Computed values

InSbSe [Pm], 2D sheet, 2 layers by r²SCAN+rVV10 => calculated Eg 1.20 eV
Y2Ir3Ga [R-3m], Al substituting for Ga, 1 in 4 by DFT (LDA) (remark: doubtful: it includes the strain energy of another functional's geometry) => substitution energy E_sub -0.54 eV
Ta2Te3 [C2/m], 2D sheet, 1 layer by rVV10 => WF 4.74 eV
Sr2HfTe4 [Pbam], (0 1 0)-oriented surface, 13.1 Å film by hybrid DFT (HSE06) => E_vac − E_VBM 4.88 eV
Ta5Pd [P4/mmm] by DFT (r2SCAN) => average DOS within approximately ±0.4 eV of the Fermi level 0.925 states/eV per atom
Bi4Sb2Se3Te6 [P3m1], point defect P_Se (site 3 of 3), 1 in 9 by r²SCAN+D3(BJ) => a 4.256 Å, cell parameter along the c axis 30.36 Å, average distance from the dopant site to its 6 nearest neighbors 2.959 Å, ΔV_atom/V_atom -1.558 %
SrNi4Sn2 [I4/mcm] by DFT-PBEsol => mean atomic volume 16.6 A^3/atom
Ba6IrPt [R-3] by DFT (r2SCAN) => mean atomic volume 48.8 A^3/atom